Calculated properties

Al3Mn4Si5 (space group P4mm)
functional: DFT-r2SCAN
formation enthalpy: -0.3 eV per atom

Fe2SrO4 (space group P21/c)
functional: DFT-HSE06
calculated energy gap: 4.3 eV

Ba3Be4Si4B4O21 (space group Pmn21)
functional: DFT-r2SCAN
remark: without LO-TO splitting
highest phonon wavenumber at q = 0 (without LO–TO splitting): 1408 cm-1

CdTa2O6 (space group Pnma), (100) surface
functional: DFT-r2SCAN
remark: perhaps lowered by a distortion
γ_surf: 1.1 J m⁻²

Sb4Si3O12 (space group C2), (001) surface
functional: DFT-r2SCAN
remark: may be polar
γ_surf: 1.5 J m⁻²

InO (space group I4/mmm), (101)-oriented surface
functional: DFT-r2SCAN
γ_surf: 0.7 J m⁻²

Ga3Co2Fe3 (space group Cmmm)
functional: DFT-r2SCAN
max. atomic moment: 2.88 μ_B
magnetisation μ_0M: 1.11 T
Fermi-level spin polarization magnitude: 35 %
ferromagnetic stabilization energy relative to the lowest competing magnetic order: 20 meV per magnetic atom

CuRh5Y6 (space group Cmmm)
functional: DFT-r2SCAN
average volume per atom: 20 A^3/atom

ordered YInTe1.5Se0.5 (space group R3m), (0001)-oriented surface
functional: DFT-r2SCAN
γ_surf: 0.1 J m⁻²

Os6Sc6Ge4BAs (space group P-62m)
functional: DFT-r2SCAN
net magnetic moment μ: 0.0 Bohr magnetons per atom

Sc3ZrN3 (space group Cm)
functional: DFT-PBEsol
rigidity modulus: 117 GPa
tensile modulus: 286 GPa

B6TeO12 (space group Pnnm)
functional: DFT-HSE06
calculated energy gap: 5.9 eV

Ga19P7Se13 (space group Cm)
functional: r2SCAN+rVV10
average volume per atom: 23 A^3/atom

Ta3IrO9 (space group P6322), gap: HSE06, wavelength: 589, thickness: 500
functional: DFT-r2SCAN
calculated Kane energy at the minimum direct band gap: 0.08 eV

Nb2TiC3 (space group C2/m)
functional: DFT-r2SCAN
superconducting gap variation over the Fermi surface (r2SCAN): 29 %
ξ_0 (clean limit, r2SCAN): 67 nm
defect-free London length λ_L with the r2SCAN functional: 44 nm
r2SCAN product λ⟨ω²⟩ of EPC constant and mean square phonon frequency: 1349 meV²
logarithmic average phonon frequency ω_log in r2SCAN: 33.2 meV
thermodynamic critical field μ₀H_c(T = 0 K): 86 mT

Sc2GeS5 (space group P-1), (10-1) surface
functional: DFT-r2SCAN
γ_surf: 0.6 J m⁻²

BeSi2C2 (space group P3m1)
functional: DFT-r2SCAN
average volume per atom: 10 A^3/atom

GaSiSe (space group R-3m), temperature: 300
functional: r2SCAN+D4
lattice thermal conductivity along the most conductive direction at 300 K (dispersion-corrected r2SCAN): 36.2 W m⁻¹ K⁻¹
directionally averaged lattice thermal conductivity κ_l at 300 K for a monoisotopic composition (Peierls–Boltzmann equation, r2SCAN): 27.35 W m⁻¹ K⁻¹
four-phonon scattering fraction for heat-carrying modes at 300 K from the Boltzmann transport equation with r2SCAN: 10.0 %
phonon MFP at 50% of cumulative κ_L at 300 K from the Boltzmann transport equation with r2SCAN: 182.6 nm
r2SCAN phonon thermal conductivity in the a direction at 300 K from Boltzmann transport theory: 36.16 W m⁻¹ K⁻¹
κ_L along b at 300 K (r2SCAN, phonon BTE): 36.16 W m⁻¹ K⁻¹

Ni6Sc12Ge (space group Im-3)
functional: DFT-r2SCAN
density: 4.48 g cm⁻³
energy above the convex hull of competing phases: 31 meV per atom
E_coh: 4.63 eV per atom
density of states at the Fermi level: 1.16 per eV per atom

B2 TlMg
functional: DFT-r2SCAN
polarization-dependent reflectance difference (633 nm): 0 points
avg. imaginary dielectric constant from band-to-band transitions (800–2500 nm): 24.4
mean absorption cross section per unit volume of a small sphere in water at wavelengths from 700 to 1350 nm: 0.5 μm² per μm³
mean absorption cross section per unit volume of a small sphere in water at wavelengths from 400 to 700 nm: 12.3 μm² per μm³

CdHg5S6 (space group P31m)
functional: DFT-HSE06
average volume per atom: 26 A^3/atom

V2CaO6 (space group C2/m), temperature: 300
functional: Boltzmann equation in the hybrid HSE06
mean phonon thermal conductivity at 300 K from Boltzmann transport with the HSE06 hybrid functional: 3.35 W m⁻¹ K⁻¹
HSE06 Boltzmann-transport lattice thermal conductivity κ_l along the poorest-conducting direction at 300 K: 1.80 W m⁻¹ K⁻¹
lattice thermal conductivity anisotropy ratio κ_max/κ_min at 300 K (BTE, HSE06): 3.00
average phonon linewidth-to-frequency ratio at 300 K from the Boltzmann transport equation with HSE06: 4.27 %
κ_C/(κ_P + κ_C) at 300 K (phonon BTE, HSE06): 13.05 %

MoCsF4 (space group P21/c)
functional: DFT-r2SCAN
net magnetic moment μ: 0.0 Bohr magnetons per atom

NiCoFe4 (space group P-3m1)
functional: DFT-r2SCAN
net magnetic moment μ: 2.3 Bohr magnetons per atom